Computed values

Ta2MoHg (Fm-3m)
functional: DFT-PBE
remark: doubtful
DOS at the Fermi level: 0.235 states/eV per atom
average band velocity magnitude at E_F: 2.340 10⁵ m/s

monoclinic PbSn9 (C2), at 2 GPa
functional: DFT (r2SCAN)
DOS at the Fermi level: 0.375 states/eV per atom

tetragonal Pb2BiVO6 (P4/mmm)
functional: DFT (LDA)
remark: not the ground state
DOS at the Fermi level: 0.318 states/eV per atom
spin polarization P close to the Fermi level: 64.92 %
maximum local spin moment: 0.851 μ_B

hexagonal SnAu (P6_3mc), cell parameters taken from SnGe
functional: DFT-PBEsol
remark: doubtful
DOS at the Fermi level: 0.593 states/eV per atom
average band velocity magnitude at E_F: 6.927 10⁵ m/s

monoclinic Pd2CuAg (C2/m)
functional: DFT-PBE
DOS at the Fermi level: 0.516 states/eV per atom
average band velocity magnitude at E_F: 5.702 10⁵ m/s
isotropic shear modulus μ (Hill approximation): 47.20 GPa
Young's modulus (Voigt–Reuss–Hill average): 127.3 GPa
Poisson's ratio (Hill): 0.349
longitudinal wave speed c_L in a polycrystal: 4.387 km s⁻¹

trigonal NbSn2S3Se3 (P3m1), ε_biax = -4.5% in the (0001) plane
functional: DFT (LDA)
DOS at the Fermi level: 0.265 states/eV per atom

tetragonal PbCdO2 (P4/mmm)
functional: DFT-PBE
DOS at the Fermi level: 0.092 states/eV per atom

VWO5 (I4mm), at 12 GPa
functional: DFT-PBE
DOS at the Fermi level: 0.286 states/eV per atom
spin polarization P close to the Fermi level: 2.96 %
maximum local spin moment: 0.099 μ_B

trigonal TiSnSe4 (P-3m1)
functional: DFT-PBE
DOS at the Fermi level: 0.182 states/eV per atom

WVS2Te2 (P3m1), on the lattice of WMoS2Te2
functional: r2SCAN+rVV10
DOS at the Fermi level: 0.115 states/eV per atom
spin polarization P close to the Fermi level: 95.71 %
maximum local spin moment: 1.129 μ_B

rock-salt HfC
functional: DFT (LDA)
DOS at the Fermi level: 0.150 states/eV per atom
average band velocity magnitude at E_F: 5.867 10⁵ m/s

RuCoAl2 (P4/mmm)
functional: DFT (LDA)
DOS at the Fermi level: 0.573 states/eV per atom
average band velocity magnitude at E_F: 3.812 10⁵ m/s

rock-salt TiC (Fm-3m), +3% biaxial (111) strain at constant perpendicular cell length
functional: DFT-PBE
DOS at the Fermi level: 0.165 states/eV per atom
strain-induced change in total energy: 33.05 meV atom⁻¹
mean in-plane stress (negative in compression): 16.25 GPa

4H-Cu (P6_3/mmc), +1% uniaxial deformation along [11-20]
functional: DFT-PBE
DOS at the Fermi level: 0.299 states/eV per atom
average band velocity magnitude at E_F: 9.908 10⁵ m/s

monoclinic LuZrPtAu3 (Cm), at 8 GPa
functional: DFT (r2SCAN)
DOS at the Fermi level: 0.328 states/eV per atom

trigonal Ge2VSbSe5 (P3m1)
functional: DFT (LDA)
DOS at the Fermi level: 0.326 states/eV per atom
spin polarization P close to the Fermi level: 99.98 %
maximum local spin moment: 2.120 μ_B